Calculated properties

Within r2SCAN+rVV10, HfRu (110)/MgF2 (110) is found to have a shortest distance across of 2.22 Å and an interface dipole of -0.21 eV.

Within r2SCAN+rVV10, SrGa4 (112)/orthorhombic BaTiO3 (100) is found to have a shortest distance across of 1.98 Å and an interface dipole of -0.36 eV.

CoSi2 (110)/SrMoO4 (001) was studied in r2SCAN+rVV10, where its shortest distance across equals 1.72 Å and its interface dipole equals 1.30 eV.

BaAu2P4 (001)/Y2SiO5 (20-1) was studied in r2SCAN+rVV10, where its shortest distance across equals 1.63 Å.

TmIn3 (110)/YScO3 (100) was studied in r2SCAN+rVV10, where its shortest distance across equals 2.14 Å and its interface dipole equals 0.96 eV.

Within r2SCAN+rVV10, TiSi2 (010) (Fddd)/CaBr2 (110) is found to have a shortest distance across of 2.66 Å and an interface dipole of -0.24 eV.

P6/mmm SrAg5(11-21) on I4/mcm Ba3SiO5(110) was studied in r2SCAN+rVV10, where its shortest distance across equals 2.27 Å and its interface dipole equals 1.52 eV.

Y4C5 (010)/Y2Ge2O7 (101) was studied in r2SCAN+rVV10, where its shortest distance across equals 2.07 Å and its interface dipole equals -1.15 eV.